DFT results

When SiO2 (C2221) is calculated with DFT (r2SCAN) (remark: signs depend on the cell's orientation), the electronic contribution to the Pockels coefficient r41 is 0.15 pm/V, the electronic contribution to the Pockels coefficient r63 is 0.15 pm/V and the electronic contribution to the Pockels coefficient r52 is 0.15 pm/V.
We ran DFT (r2SCAN) on hexagonal CuBaP (P-6m2, hexagonal) and found that its largest ω_LO among the polar modes is 268 1/cm.
When electron transport in monoclinic KSbP2S6 (P21, monoclinic) is calculated with HSE06+SOC, the Seebeck coefficient S at T = 600 K and doping concentration 1e+18 cm⁻³ is -706 μV K⁻¹, the Seebeck coefficient S at T = 600 K and doping concentration 1e+19 cm⁻³ is -508 μV K⁻¹, the Seebeck coefficient S at T = 600 K and doping concentration 1e+20 cm⁻³ is -310 μV K⁻¹ and the Seebeck coefficient S at T = 600 K and doping concentration 1e+21 cm⁻³ is -115 μV K⁻¹.
We ran DFT (r2SCAN) on LiBa2ReN4 (P21/m) (at 600 K) and found that its third-order force as a percentage of the second-order force for classical thermal displacements is 21, its percentage of the inverse lifetime of heat-carrying phonons due to four-phonon collisions is 17 and its coherences' conductivity κ_C as a percentage of total lattice thermal conductivity is 16.
When trigonal PdGeF6 (P-31c, trigonal) (600 K) is calculated with DFT (r2SCAN), the lattice thermal conductivity is 3.0 W/(m·K), the κ_L (isotopically pure) is 3.0 W/(m·K), the lattice thermal conductivity κ_L for 100 nm grains is 2.4 W/(m·K), the lattice component of thermal diffusivity is 0.94 mm²/s, the isochoric heat capacity per unit volume is 3.22 MJ/(m³ K) and the heat-capacity-weighted anharmonic linewidth (% of frequency) is 5.1.
We ran r²SCAN+U on trigonal CoNiZnF6 (P-31c, trigonal) and found that its average vibrational frequency of the zinc atoms is 192 1/cm, its average vibrational frequency of the nickel atoms is 223 1/cm, its average vibrational frequency of the cobalt atoms is 221 1/cm and its average vibrational frequency of the fluorine atoms is 304 1/cm.
We ran HSE06+SOC on holes in hexagonal CdOHCl (P63mc, hexagonal) and found that its peak τ-scaled power factor σS²/τ at 300 K is 45 ×10¹⁰ W/(m K² s), its peak τ-scaled power factor σS²/τ at 600 K is 67 ×10¹⁰ W/(m K² s) and its peak τ-scaled power factor σS²/τ at 900 K is 73 ×10¹⁰ W/(m K² s).
We ran DFT (r2SCAN) on rhombohedral TiIn2CaO6 (R3, rhombohedral) and found that its electron–LO-phonon coupling constant α_e is 1.51, its electron polaron stabilization energy is 116 meV, its electron effective mass including polaronic renormalisation is 0.63 m_0 and its average ħω_LO is 75 meV.